Relaxed structures from a DFT study of the reaction N2H4 → NHNH2* + H* (dissociative adsorption) on bare α-quartz SiO2(0001), closed by siloxane bridges

They can include metastable forms, forms that only their symmetry keeps from distorting, and reference structures, such as a clean host or a free molecule. Many lattices were held, and may come from another functional. Learned potentials proposed many of the starting structures, and made any amorphous part.

A slab (18 H, 2 N, 77 O and 35 Si atoms), relaxed in r2SCAN+rVV10 with the first 56 atoms held:
132
Lattice="12.8783 0 0 -6.4392 11.153 0 0 0 25" pbc="T T F"
O 4.898 0.035 6
H 0.004 0.703 6.009
O 0.299 1.628 6
H 8.283 2.296 6.009
O 8.578 3.222 6
H 3.683 3.89 6.009
O 3.978 4.815 6
H -0.916 5.483 6.009
O -0.621 6.408 6
H 7.363 7.076 6.009
O 7.658 8.001 6
H 2.764 8.669 6.009
O 3.058 9.595 6
H -1.836 10.263 6.009
H 6.634 0.006 6.192
H 2.035 1.599 6.192
H 10.314 3.192 6.192
H 5.714 4.786 6.192
H 1.115 6.379 6.192
H -3.484 7.972 6.192
H 4.794 9.565 6.192
O 7.541 0.274 6.441
O 2.942 1.867 6.441
O -1.658 3.46 6.441
O 6.621 5.054 6.441
O 2.022 6.647 6.441
O -2.578 8.24 6.441
O 5.701 9.833 6.441
Si 4.106 0.968 7.098
Si -0.493 2.562 7.098
Si 7.786 4.155 7.098
Si 3.186 5.748 7.098
Si -1.413 7.342 7.098
Si 6.866 8.935 7.098
Si 2.267 10.528 7.098
O 9.677 0.514 7.697
O 5.077 2.107 7.697
O 0.478 3.7 7.697
O 8.757 5.293 7.697
O 4.157 6.887 7.697
O -0.442 8.48 7.697
O -5.042 10.073 7.697
O -0.869 1.538 8.291
O 7.41 3.131 8.291
O 2.81 4.724 8.291
O -1.789 6.317 8.291
O 6.49 7.911 8.291
O 1.891 9.504 8.291
O -2.709 11.097 8.291
Si 10.744 0.739 8.89
Si 6.144 2.333 8.89
Si 1.545 3.926 8.89
Si -3.054 5.519 8.89
Si 5.224 7.113 8.89
Si 0.625 8.706 8.89
Si -3.974 10.299 8.89
O -3.554 8.844 9.435
O 6.545 0.877 9.451
O 1.937 2.469 9.455
O 10.232 4.065 9.45
O 5.632 5.665 9.469
O 1.017 7.25 9.454
O 4.697 10.437 9.456
O 10.156 1.573 10.136
O 5.555 3.169 10.134
O 0.957 4.759 10.138
O -3.648 6.352 10.133
O 4.63 7.949 10.133
O 0.031 9.538 10.135
O -4.566 11.127 10.138
Si 1.855 1.477 10.718
Si 10.14 3.076 10.712
Si 5.539 4.668 10.732
Si 0.935 6.261 10.718
Si -3.652 7.86 10.7
Si 4.615 9.448 10.72
Si 0.019 11.04 10.713
O 4.195 4.768 11.645
O 7.905 8.008 11.628
O 5.146 0.001 11.663
O 7.705 0.236 11.683
O 0.541 1.58 11.669
O 3.098 1.835 11.688
O 8.821 3.184 11.651
O -1.499 3.433 11.69
O 6.75 5.005 11.739
O -0.38 6.354 11.668
O 2.172 6.638 11.689
O -2.406 8.204 11.674
O 3.305 9.543 11.676
O 5.855 9.82 11.689
Si 7.832 0.314 13.297
Si 0.498 1.428 13.294
Si 3.226 1.914 13.302
Si 8.767 3.025 13.272
Si -1.383 3.503 13.305
Si 4.164 4.626 13.27
Si -0.43 6.212 13.293
Si 2.292 6.692 13.305
Si 7.869 7.814 13.25
Si -2.294 8.292 13.289
Si 3.263 9.39 13.3
Si 5.986 9.871 13.304
Si -1.333 10.997 13.288
Si 6.895 5.105 13.373
O 7.989 6.256 13.604
O 8.867 1.472 13.69
O 4.252 3.077 13.702
O -0.361 4.664 13.725
O 3.327 7.84 13.726
O -1.256 9.443 13.696
O -5.866 11.031 13.718
O 7.417 3.653 13.846
O 2.808 5.265 13.838
O 6.516 8.444 13.83
O 3.763 0.501 13.857
O 6.379 0.598 13.932
O -0.849 2.088 13.856
O 1.77 2.186 13.936
O 10.036 3.783 13.931
O 5.412 5.405 13.926
O -1.778 6.873 13.853
O 0.838 6.972 13.939
O -3.75 8.586 13.903
O 1.918 10.054 13.859
O 4.535 10.141 13.948
H 9.141 5.741 15.676
N 7.25 5.367 16.158
N 8.521 5.966 16.448
H 7.174 4.422 16.528
H 6.533 5.932 16.598
H 8.927 5.581 17.295
